DFT results

| compound | case | functional | remark | result |
|---|---|---|---|---|
| isolated neutral Ne–Ir atom pair | lowest-energy state found, separate α and β spatial orbitals | scalar-relativistic r²SCAN | - | net number of unpaired electrons at 0.6 Å 1; net number of unpaired electrons at 0.7 Å 1; net number of unpaired electrons at 0.8 Å 1; net number of unpaired electrons at 1 Å 1; net number of unpaired electrons at 1.1 Å 1; net number of unpaired electrons at 1.2 Å 1 |
| an isolated pair of neutral Na and Te atoms | lowest electronic state found, spin-unrestricted | scalar-relativistic r²SCAN | - | net number of unpaired electrons at 2.2 Å 1; net number of unpaired electrons at 2.4 Å 1 |
| isolated neutral Mn–Te atom pair | lowest-energy state found, separate α and β spatial orbitals | scalar-relativistic CCSD(T) | unlike r2SCAN's | net number of unpaired electrons at 0.35 Å 3; net number of unpaired electrons at 1 Å 1 |
| isolated neutral Fe–Y atom pair | lowest-energy state found, separate α and β spatial orbitals | scalar-relativistic r²SCAN | - | net number of unpaired electrons at 0.6 Å 1; net number of unpaired electrons at 0.7 Å 1; net number of unpaired electrons at 0.8 Å 1; net number of unpaired electrons at 0.9 Å 1; net number of unpaired electrons at 1 Å 1; net number of unpaired electrons at 1.1 Å 1 |
| isolated neutral Ni–Ga atom pair | lowest-energy state found, separate α and β spatial orbitals | scalar-relativistic r²SCAN | - | net number of unpaired electrons at 0.6 Å 1; net number of unpaired electrons at 0.7 Å 3; net number of unpaired electrons at 0.8 Å 3; net number of unpaired electrons at 0.9 Å 3; net number of unpaired electrons at 1 Å 3; net number of unpaired electrons at 1.2 Å 1 |
| isolated neutral K–I atom pair | lowest-energy state found, separate α and β spatial orbitals | scalar-relativistic Hartree-Fock | unlike r2SCAN's | net number of unpaired electrons at 0.35 Å 2 |
| isolated neutral Ag–Te atom pair | lowest-energy state found, separate α and β spatial orbitals | scalar-relativistic r²SCAN | - | net number of unpaired electrons at 1.4 Å 1; net number of unpaired electrons at 1.5 Å 1; net number of unpaired electrons at 1.6 Å 1; net number of unpaired electrons at 1.8 Å 1; net number of unpaired electrons at 2 Å 1; net number of unpaired electrons at 2.2 Å 1 |
| isolated neutral Co–Te atom pair | lowest-energy state found, separate α and β spatial orbitals | scalar-relativistic Hartree-Fock | unlike r2SCAN's | net number of unpaired electrons at 0.35 Å 3; net number of unpaired electrons at 1.2 Å 1 |
| isolated neutral H–In atom pair | lowest-energy state found, separate α and β spatial orbitals | scalar-relativistic LDA | unlike r2SCAN's | net number of unpaired electrons at 0.7 Å 0.00; net number of unpaired electrons at 0.8 Å 0.00 |
| isolated neutral B–Sn atom pair | lowest-energy state found, separate α and β spatial orbitals | scalar-relativistic r²SCAN | - | net number of unpaired electrons at 0.9 Å 1; net number of unpaired electrons at 1 Å 1; net number of unpaired electrons at 1.1 Å 1; net number of unpaired electrons at 1.2 Å 1; net number of unpaired electrons at 1.3 Å 1; net number of unpaired electrons at 1.4 Å 1 |
| isolated neutral C–Cr atom pair | lowest-energy state found, separate α and β spatial orbitals | scalar-relativistic Hartree-Fock | unlike r2SCAN's | net number of unpaired electrons at 0.4 Å 2; net number of unpaired electrons at 0.45 Å 2; net number of unpaired electrons at 0.9 Å 4; net number of unpaired electrons at 1.3 Å 4; net number of unpaired electrons at 1.4 Å 4 |
| an isolated pair of neutral He and Se atoms | lowest electronic state found, spin-unrestricted | scalar-relativistic r²SCAN | - | net number of unpaired electrons at 0.3 Å 0.00; net number of unpaired electrons at 0.35 Å 0.00; net number of unpaired electrons at 0.4 Å 0.00; net number of unpaired electrons at 0.45 Å 0.00; net number of unpaired electrons at 0.5 Å 0.00; net number of unpaired electrons at 0.6 Å 0.00 |
| isolated neutral V–Sb atom pair | lowest-energy state found, separate α and β spatial orbitals | scalar-relativistic r²SCAN | - | net number of unpaired electrons at 1.4 Å 4; net number of unpaired electrons at 1.5 Å 4; net number of unpaired electrons at 1.6 Å 4; net number of unpaired electrons at 1.8 Å 2 |
| isolated neutral O–Os atom pair | lowest-energy state found, separate α and β spatial orbitals | scalar-relativistic r²SCAN | - | net number of unpaired electrons at 0.2 Å 2; net number of unpaired electrons at 0.25 Å 2; net number of unpaired electrons at 0.3 Å 2; net number of unpaired electrons at 0.35 Å 2; net number of unpaired electrons at 0.4 Å 2; net number of unpaired electrons at 0.45 Å 2 |
| isolated neutral S–Re atom pair | lowest-energy state found, separate α and β spatial orbitals | scalar-relativistic LDA | unlike r2SCAN's | net number of unpaired electrons at 0.8 Å 1; net number of unpaired electrons at 2 Å 3 |
| isolated neutral V–Hg atom pair | lowest-energy state found, separate α and β spatial orbitals | scalar-relativistic r²SCAN | - | net number of unpaired electrons at 0.7 Å 3; net number of unpaired electrons at 0.8 Å 3; net number of unpaired electrons at 0.9 Å 3; net number of unpaired electrons at 1 Å 3; net number of unpaired electrons at 1.1 Å 3; net number of unpaired electrons at 1.2 Å 5 |
| isolated neutral Ne–Ca atom pair | lowest-energy state found, separate α and β spatial orbitals | scalar-relativistic r²SCAN | - | net number of unpaired electrons at 0.125 Å 0.00; net number of unpaired electrons at 0.15 Å 0.00; net number of unpaired electrons at 0.2 Å 0.00; net number of unpaired electrons at 0.25 Å 0.00; net number of unpaired electrons at 0.3 Å 0.00; net number of unpaired electrons at 0.35 Å 0.00 |
| isolated neutral Ru–Ba atom pair | lowest-energy state found, separate α and β spatial orbitals | scalar-relativistic ωB97M-V | unlike r2SCAN's | net number of unpaired electrons at 0.7 Å 2 |
| isolated neutral Si–Hg atom pair | lowest-energy state found, separate α and β spatial orbitals | scalar-relativistic r²SCAN | - | net number of unpaired electrons at 2 Å 2; net number of unpaired electrons at 2.2 Å 2; net number of unpaired electrons at 2.4 Å 2 |
| isolated neutral Al–As atom pair | lowest-energy state found, separate α and β spatial orbitals | scalar-relativistic PBE0 | unlike r2SCAN's | net number of unpaired electrons at 0.3 Å 0.00 |
| isolated neutral C–Tl atom pair | lowest-energy state found, separate α and β spatial orbitals | scalar-relativistic r²SCAN | - | net number of unpaired electrons at 1.8 Å 3; net number of unpaired electrons at 2 Å 3 |
| an isolated pair of neutral Mo and Bi atoms | lowest electronic state found, spin-unrestricted | scalar-relativistic r²SCAN | - | net number of unpaired electrons at 1.6 Å 3; net number of unpaired electrons at 1.8 Å 3; net number of unpaired electrons at 2 Å 3 |
| isolated neutral Pd–Ir atom pair | lowest-energy state found, separate α and β spatial orbitals | scalar-relativistic r²SCAN | - | net number of unpaired electrons at 0.9 Å 3; net number of unpaired electrons at 1 Å 3; net number of unpaired electrons at 1.1 Å 3; net number of unpaired electrons at 1.2 Å 3; net number of unpaired electrons at 1.3 Å 3; net number of unpaired electrons at 1.4 Å 3 |
| isolated neutral Mg–Tc atom pair | lowest-energy state found, separate α and β spatial orbitals | scalar-relativistic CCSD(T) | unlike r2SCAN's | net number of unpaired electrons at 0.6 Å 3; net number of unpaired electrons at 2.2 Å 5 |